Simulation summary

According to DFT-r2SCAN, the SnSiO₄ (100) surface in Pmn2₁ (thickness t = 4.4 Å) has an average nearest-neighbor distance of 1.729 Å, an extent of the slab's atomic coordinates along the surface normal of 4.542 Å and a shortest interatomic distance d_min of 1.536 Å.